Simulation summary

r²SCAN gives Cu substituting for Ti at the Σ3 (112)[1-10] symmetric tilt grain boundary in rock-salt TiN (most open Ti substitutional site, solute coverage 1/0.88 nm⁻²) (remark: not checked against measurements) a solute segregation energy, referenced to a substitutional site in bulk TiN (negative values favour segregation) of 0.01 eV.